DFT results

gaseous BH2(NEt2), name: (diethylamino)borane by ωB97M-V//ωB97X-D3(BJ) => vertical IP 9.34 eV